DFT results

Ag2Cu4Y3 (space group C2/m) was studied in r²SCAN, where its minimum Cu–Cu interatomic distance equals 2.43 Å, its Cu–Ag nearest-neighbor distance equals 2.57 Å and its Y–Cu nearest-neighbor distance equals 2.87 Å. PtNi2Si (space group P4/mmm) was studied in r²SCAN, where its minimum Ni–Ni interatomic distance equals 2.55 Å and its Pt–Si nearest-neighbor distance equals 2.55 Å. Within r²SCAN, K2HgCl4·H2O (space group Pbam) is found to have an O–H nearest-neighbor distance of 0.97 Å, a H–Cl nearest-neighbor distance of 2.27 Å, a Hg–Cl nearest-neighbor distance of 2.42 Å, a K–O nearest-neighbor distance of 2.83 Å and a K–Cl nearest-neighbor distance of 3.13 Å. Within r²SCAN, Pd2NiCoAs2 (space group Ibam) is found to have a Co–As nearest-neighbor distance of 2.31 Å, a Ni–As nearest-neighbor distance of 2.36 Å and a Pd–As nearest-neighbor distance of 2.45 Å.